Crystal, Symmetry, System, Method, Result
YRu₂ (111), No. 227, another cut of the same face, r2SCAN meta-GGA, surface energy 2.0 J/m²
MnBrCl, Pmn21, -, r2SCAN+U+rVV10, largest atomic moment 4.49 μB; magnetisation 0.00 T; lead of parallel spins over the best other order -29.5 meV per magnetic atom
Mn₂Fe₂O₅, No. 12, -, r2SCAN meta-GGA, formation energy -1.8 eV per atom
Cs₂CaBrCl₃, No. 63, -, HSEsol, net magnetic moment 0.0 μB per atom